- a free-standing (110) film of 4 cation layers cut from polar orthorhombic (Pca21) HfO2, polar axis c, bare: r²SCAN+rVV10 (remark: not checked against measurements) mean bond length in cation layer 1 (counted from the surface, mean of both faces) 2.060 Å, mean bond length in cation layer 2 (counted from the surface, mean of both faces) 2.120 Å
- Si27C18O45H54 model of porous organosilicate glass (SiCOH) with two methyls for every three silicon atoms, one Kr atom, most favorable site in one cell, center to nearest glass atom 2.85 Å before insertion, shortest contact after insertion 3.07 Å for Kr–H, no thermal motion: r²SCAN+rVV10 (remark: the glass is a bond-switching model) harmonic wavenumber of the guest with the glass held still (highest mode) 40 cm-1, harmonic wavenumber of the guest with the glass held still (2nd highest mode) 30 cm-1, harmonic wavenumber of the guest with the glass held still (3rd highest mode) 20 cm-1
- the gas-phase reaction PCl2(NHMe) → PCl2 + NHMe: a collision-limit estimate on ωB97M(2)//PBE0-D3(BJ) (remark: not checked against measurements) log10 of an upper bound on the high-pressure rate constant in s⁻¹ (200 °C) -17.6, log10 of an upper bound on the high-pressure rate constant in s⁻¹ (300 °C) -11.3, log10 of an upper bound on the high-pressure rate constant in s⁻¹ (400 °C) -6.8
- superlattice extrinsic stacking fault on (1 1 1) with displacement vector 1/3[-1 -1 2] on each of two planes in L12 Al3Lu: DFT (r2SCAN) (remark: not checked against measurements) stacking fault energy 0.073 J/m²
- the reaction SiCl* → Cl* + Si* on Co/Si-terminated CoSi(100): harmonic transition-state theory on r²SCAN+rVV10//rev-vdW-DF2 (remark: the same calculation in rev-vdW-DF2 missed its lab check on barriers; the slab's lower magnetic state isn't used) log10 of the forward rate constant in s⁻¹ (200 °C) 11.5, log10 of the forward rate constant in s⁻¹ (300 °C) 11.7, log10 of the forward rate constant in s⁻¹ (400 °C) 11.8, log10 of the backward rate constant in s⁻¹ (300 °C, per site at unit coverages) 11.4
- bare W(110) versus amorphous Si3N4 with surface densities of 4.3 nm⁻² NH2 and 4.3 nm⁻² NH, initial uptake of tetrakis(dimethylamido)hafnium after the inhibitor acetic acid (100 Pa; a layer with a one-molecule gap in each cell wherever it stays), gas-phase precursor at a pressure of 10 Pa: transition-state theory on r²SCAN+rVV10 (no better than guessing on published processes) (remark: this method missed its lab check on sticking probabilities; first steps on ideal surfaces, not a film's selectivity; one patch of a glass that a learned potential made; the slab has a lower form; this approach missed its lab check on selectivity; uptake on Si3N4 may be too low; uptake on W(110) is rough) log10 of the uptake rate on W(110) over that on Si3N4 (150 °C) -19.5, log10 of the uptake rate on W(110) over that on Si3N4 (250 °C) -16.2, log10 of the uptake rate on W(110) over that on Si3N4 (350 °C) -13.9
- Ni [Fm-3m], foreign Au atom on the (111) crystal face, Au adsorbed at a threefold hcp site on the terrace, one every 7.3 Å along the step direction, unreconstructed (332) vicinal with 11.3 Å wide terraces and close-packed type-B steps (triangular microfacets): DFT-PBEsol (remark: not checked against measurements; on a coarse k-mesh) energy above its best site as an adatom on the terrace 0.03 eV
- B at the Σ5 (210)[001] symmetric tilt grain boundary in bcc Mo, one solute atom per 0.89 nm²: RPBE (remark: only its sign in r2SCAN was checked against measurements) Rice-Wang change in the work of separation per solute atom (negative if embrittling) (solute left where the cleavage finds it) 0.37 eV
- the gas-phase dissociative electron attachment e⁻ + BF3(NHMe2) → BF3⁻ + HNMe2: ωB97M-V//ωB97X-D3(BJ) (remark: not checked against measurements) thermochemical threshold energy at 0 K 1.77 eV
- the gas-phase dissociative electron attachment e⁻ + SiMe3(NEtMe) → SiMe2(NEtMe) + CH3⁻: PBE0-D3(BJ)//ωB97X-D3(BJ) (remark: not checked against measurements) thermochemical threshold energy at 0 K 3.77 eV
- vapor-phase ligand metathesis of MoOCl3 with BH3 giving MoH(O)Cl2 and BH2Cl: ωB97X-D3(BJ) transition-state entropy at 298 K and 1 bar (relative to the separated reactants, doublet path, step 2 of 2) -169.7 J/(mol K), zero-point contribution to the transition-state enthalpy (relative to the separated reactants, doublet path, step 2 of 2) 16.6 kJ/mol
- interstitial O near the interface of amorphous Al2O3 on amorphous InGa3Zn2O8, 2.9 Å into the amorphous Al2O3 from interface 2, bonded to 2 O at charge +2, bonded to 3 Al at charge -2: hybrid DFT (HSE06) (remark: one site in one model; this method missed its lab check) transition level above valence band of amorphous InGa3Zn2O8 (+1/0) 1.60 eV, transition level below conduction band of amorphous InGa3Zn2O8 (+1/0) 1.26 eV, transition level above valence band of amorphous Al2O3 (+1/0) 1.28 eV, transition level below conduction band of amorphous Al2O3 (+1/0) 4.16 eV
- clean Si(001)-(2×1) with one top-layer Sn neighbour that is not bonded to the reaction site, at the nearest like site, reaction AsH3(g) → AsH2* + H* (dissociative adsorption) at the two atoms of one dimer (bare Si and bare Si), surface cell area 2.36 nm²: transition-state theory on rev-vdW-DF2//r²SCAN+rVV10 (remark: r2SCAN+rVV10 missed its lab check on barriers) log10 of the rate of crossing the barrier in s⁻¹ (from the gas at 1 Torr, per free site, 400 °C) 3.8, log10 of the rate of crossing the barrier in s⁻¹ (from the gas at 1 Torr, per free site, 600 °C) 3.6, log10 of the rate of crossing the barrier in s⁻¹ (from the gas at 1 Torr, per free site, 800 °C) 3.4, log10 of the rate of crossing the barrier in s⁻¹ (from the gas at 1 Torr, per free site, 1000 °C) 3.4
- gaseous MoClBr2, name: dibromochloromolybdenum: ωB97M-V//ωB97X-D3(BJ) (remark: not checked against measurements) vertical ionization energy 9.10 eV, adiabatic ionization energy 8.92 eV, vertical electron affinity 2.01 eV, adiabatic electron affinity 2.70 eV, anion vertical detachment energy 3.25 eV
- bare TiN(100), reaction BuNH2 → C4H10N* + H* (by C-H scission, on the surface's metal atoms; BuNH2 = butylamine), 1.16 nm² cell, gas at 10 Pa: transition-state theory on rev-vdW-DF2//r²SCAN+rVV10 (remark: this method missed its lab check on sticking probabilities) Arrhenius activation energy of the reaction from the adsorbed state (250 °C) 1.61 eV, log10 of the rate constant of the reaction from the adsorbed state in s⁻¹ (250 °C) -3.2, log10 of the reverse rate constant in s⁻¹ (250 °C) 4.5, log10 of the reaction probability per collision (250 °C) -10.7
- (30-34) twin boundary of WC (WC structure): RPBE (remark: not checked against measurements; a lower structure may exist) work of separation 4.50 J/m²